Calculated properties

We ran r2SCAN+D4 on ZrGeTe₄ (Cmc2₁) and found that its minimum VB1–VB2 splitting over states near the VBM is 0.14 eV, its hole effective mass in the lightest direction is 0.32 m_0, its m_h* along the heaviest direction is 0.86 m_0, its energy separation between the highest and second-highest valence bands at the VBM k-point is 0.24 eV, its in-plane m*_h,max/m*_h,min is 2.7 and its minimum in-plane hole mass m_h* is 0.32 m_0.

When NbS₂Cl₂ (C2/m) is calculated with r2SCAN+D4, the minimum VB1–VB2 splitting over states near the VBM is 0.88 eV, the hole effective mass in the lightest direction is 1.10 m_0, the m_h* along the heaviest direction is 11.68 m_0, the energy separation between the highest and second-highest valence bands at the VBM k-point is 1.14 eV, the in-plane electron mass anisotropy m*_max/m*_min is 1.8 and the smallest principal electron effective mass in the layer plane is 1.32 m_0.

We ran r2SCAN+D4 on Cd₆Se₅Br₂ (I4̄m2) and found that its minimum VB1–VB2 splitting over states near the VBM is 0.00 eV, its hole effective mass in the lightest direction is 0.70 m_0, its m_h* along the heaviest direction is 14.28 m_0, its energy separation between the highest and second-highest valence bands at the VBM k-point is 0.00 eV and its average in-plane electron effective mass is 0.15 m_0.

When PtBr₂ (Pnnm) is calculated with r2SCAN+D4, the minimum VB1–VB2 splitting over states near the VBM is 0.07 eV, the hole effective mass in the lightest direction is 1.14 m_0, the m_h* along the heaviest direction is 3.09 m_0, the energy separation between the highest and second-highest valence bands at the VBM k-point is 0.27 eV and the limited conduction-band density-of-states mass is 1.25 m_0.

When BiI₂Br (C2/m) is calculated with r2SCAN+D4, the minimum VB1–VB2 splitting over states near the VBM is 0.02 eV, the hole effective mass in the lightest direction is 0.86 m_0, the m_h* along the heaviest direction is 3.74 m_0, the energy separation between the highest and second-highest valence bands at the VBM k-point is 0.29 eV and the average in-plane electron effective mass is 0.28 m_0.

When BiI₃ (Pnma) is calculated with r2SCAN+D4, the minimum VB1–VB2 splitting over states near the VBM is 0.00 eV, the hole effective mass in the lightest direction is 0.75 m_0, the m_h* along the heaviest direction is 48.91 m_0, the energy separation between the highest and second-highest valence bands at the VBM k-point is 0.04 eV and the limited conduction-band density-of-states mass is 1.39 m_0.

We ran r2SCAN+U on In5Cr3O12 (I213) and found that its minimum VB1–VB2 splitting over states near the VBM is 0.00 eV, its hole effective mass in the lightest direction is 34.14 m_0, its m_h* along the heaviest direction is 34.14 m_0, its energy separation between the highest and second-highest valence bands at the VBM k-point is 0.10 eV, its energy separation between the CBM and the opposite-spin conduction band edge is 0.11 eV and its absolute VBM offset between spin channels is 0.90 eV.

We ran r2SCAN+D4 on Li₂BiO₂(OH) (Pm) and found that its minimum VB1–VB2 splitting over states near the VBM is 1.16 eV, its hole effective mass in the lightest direction is 0.39 m_0, its m_h* along the heaviest direction is 28.18 m_0, its energy separation between the highest and second-highest valence bands at the VBM k-point is 1.32 eV and its hole effective mass averaged in the layer plane is 0.52 m_0.

We ran r2SCAN+U+rVV10 on NaMnCrBr₆ (P312) and found that its minimum VB1–VB2 splitting over states near the VBM is 0.01 eV, its hole effective mass in the lightest direction is 1.13 m_0, its m_h* along the heaviest direction is 10.95 m_0 and its energy separation between the highest and second-highest valence bands at the VBM k-point is 0.32 eV.

We ran r2SCAN+U on InCrO3 (Pnma) and found that its minimum VB1–VB2 splitting over states near the VBM is 0.03 eV, its hole effective mass in the lightest direction is 2.70 m_0, its m_h* along the heaviest direction is 5.20 m_0, its energy separation between the highest and second-highest valence bands at the VBM k-point is 0.14 eV, its energy separation between the CBM and the opposite-spin conduction band edge is 0.00 eV and its absolute VBM offset between spin channels is 0.00 eV.

When Na2VBr2Cl2 (Cmmm) is calculated with r2SCAN+U+rVV10, the minimum VB1–VB2 splitting over states near the VBM is 0.00 eV, the hole effective mass in the lightest direction is 11.65 m_0, the m_h* along the heaviest direction is 41.57 m_0 and the energy separation between the highest and second-highest valence bands at the VBM k-point is 0.07 eV.

We ran r2SCAN+D4 on SbCl₃ (P6₃/mmc) and found that its minimum VB1–VB2 splitting over states near the VBM is 0.08 eV, its hole effective mass in the lightest direction is 0.48 m_0, its m_h* along the heaviest direction is 5.83 m_0, its energy separation between the highest and second-highest valence bands at the VBM k-point is 0.33 eV and its limited conduction-band density-of-states mass is 2.01 m_0.

We ran r2SCAN+D4 on Ag₃AuI₄ (P4̄2m) and found that its minimum VB1–VB2 splitting over states near the VBM is 0.00 eV, its hole effective mass in the lightest direction is 0.69 m_0, its m_h* along the heaviest direction is 0.87 m_0, its energy separation between the highest and second-highest valence bands at the VBM k-point is 0.00 eV and its average in-plane electron effective mass is 0.24 m_0.

We ran r2SCAN+D4 on Ag₃I₂Cl (R3m) and found that its minimum VB1–VB2 splitting over states near the VBM is 0.00 eV, its hole effective mass in the lightest direction is 1.01 m_0, its m_h* along the heaviest direction is 20.14 m_0, its energy separation between the highest and second-highest valence bands at the VBM k-point is 0.00 eV and its average in-plane electron effective mass is 0.27 m_0.

Measurements on CuI (F-43m) find a hole mass of 1.4 m_e (from emission band temperature shift, exciton-electron collision emission). We ran r2SCAN+D4 on CuI (P3̄m1) and found that its minimum VB1–VB2 splitting over states near the VBM is 0.00 eV, its hole effective mass in the lightest direction is 2.00 m_0, its m_h* along the heaviest direction is 3.34 m_0, its energy separation between the highest and second-highest valence bands at the VBM k-point is 0.00 eV and its average in-plane electron effective mass is 0.31 m_0.

We ran r2SCAN+D4 on AgCuI₂ (F4̄3m) and found that its minimum VB1–VB2 splitting over states near the VBM is 0.00 eV, its hole effective mass in the lightest direction is 0.99 m_0, its m_h* along the heaviest direction is 0.99 m_0, its energy separation between the highest and second-highest valence bands at the VBM k-point is 0.00 eV, its largest effective mass of either carrier type along any direction is 0.99 m_0 and its max(m*_DOS,e, m*_DOS,h) is 2.69 m_0.

When RhTe6I3 (R-3c) is calculated with r2SCAN+D4, the minimum VB1–VB2 splitting over states near the VBM is 0.00 eV, the hole effective mass in the lightest direction is 0.30 m_0, the m_h* along the heaviest direction is 1.03 m_0, the energy separation between the highest and second-highest valence bands at the VBM k-point is 0.35 eV, the energy separation between the CBM and the opposite-spin conduction band edge is 0.00 eV and the max(⟨m_e*⟩, ⟨m_h*⟩) is 0.57 m_0.

When Bi(OH)S (P2₁) is calculated with r2SCAN+D4, the minimum VB1–VB2 splitting over states near the VBM is 0.49 eV, the hole effective mass in the lightest direction is 0.67 m_0, the m_h* along the heaviest direction is 1.08 m_0 and the energy separation between the highest and second-highest valence bands at the VBM k-point is 1.02 eV.

We ran r2SCAN+D4 on GaGe₂Te (R3m) and found that its minimum VB1–VB2 splitting over states near the VBM is 0.20 eV, its hole effective mass in the lightest direction is 0.10 m_0, its m_h* along the heaviest direction is 0.89 m_0, its energy separation between the highest and second-highest valence bands at the VBM k-point is 0.30 eV, its max(⟨m_e*⟩, ⟨m_h*⟩) is 0.25 m_0 and its contrast in directionality between electrons and holes is 85.8.

When Hg₂AsI (Pmma) is calculated with r2SCAN+D4, the minimum VB1–VB2 splitting over states near the VBM is 0.00 eV, the hole effective mass in the lightest direction is 0.23 m_0, the m_h* along the heaviest direction is 15.91 m_0, the energy separation between the highest and second-highest valence bands at the VBM k-point is 0.04 eV and the max(⟨m_e*⟩, ⟨m_h*⟩) is 0.59 m_0.

When NbS₂Br₂ (C2/m) is calculated with r2SCAN+D4, the minimum VB1–VB2 splitting over states near the VBM is 0.71 eV, the hole effective mass in the lightest direction is 1.50 m_0, the m_h* along the heaviest direction is 10.4 m_0, the energy separation between the highest and second-highest valence bands at the VBM k-point is 1.07 eV, the energy separation between the CBM and the opposite-spin conduction band edge is 0.00 eV and the absolute VBM offset between spin channels is 0.00 eV.

When Bi₃SI₇ (P3m1) is calculated with r2SCAN+D4, the minimum VB1–VB2 splitting over states near the VBM is 0.00 eV, the hole effective mass in the lightest direction is 2.12 m_0, the m_h* along the heaviest direction is 3.04 m_0, the energy separation between the highest and second-highest valence bands at the VBM k-point is 0.03 eV and the average in-plane electron effective mass is 0.33 m_0.

When HfNI (R3̄m) is calculated with r2SCAN+D4, the minimum VB1–VB2 splitting over states near the VBM is 0.00 eV, the hole effective mass in the lightest direction is 0.51 m_0, the m_h* along the heaviest direction is 4.16 m_0, the energy separation between the highest and second-highest valence bands at the VBM k-point is 0.00 eV and the hole effective mass averaged in the layer plane is 0.51 m_0.

We ran r2SCAN+D4 on Ge₂Sb₂Te₅ (P3m1) and found that its minimum VB1–VB2 splitting over states near the VBM is 0.41 eV, its hole effective mass in the lightest direction is 0.29 m_0, its m_h* along the heaviest direction is 1.52 m_0, its energy separation between the highest and second-highest valence bands at the VBM k-point is 0.91 eV and its N_v*K* (electrons) is 19.4.